{"compound": "bare NiSi(010), in the setting Pnma, whose b is the shortest axis", "system": "surface Ni atom (bonded to 4 Si, and to N of the adsorbate; 0.4 Å above the adsorbate-free surface's top heavy atom) beside reacted N2O (split into N2 (on Ni) and O (on Si)), coverage 0.89 per nm²", "method": "PBEsol ΔSCF on r2SCAN+rVV10 geometries", "remark": "its lab check passed, but had no case like this; the thin slab distorts; the surface is metastable, as it has a lower form; other products may be lower", "core-level Ni 2p3/2 binding-energy shift (relative to the substrate's own line) [eV]": -0.58}